Simulation summary

When a suspended 1.47 nm diameter [100]-oriented nanowire of AlOs (Pm-3m) (38 atoms per repeat, as Al19Os19, 300 K, current along the wire) is calculated with RPBE on rescaled r2SCAN geometries (remark: not checked against measurements; functionals differ widely on its moments), the ballistic quantum conductance at ΔE_F = -0.2 eV is 23.2 G₀, the ballistic quantum conductance at ΔE_F = -0.1 eV is 20.3 G₀, the ballistic quantum conductance at ΔE_F = +0.1 eV is 17.7 G₀ and the ballistic quantum conductance at ΔE_F = +0.2 eV is 16.4 G₀.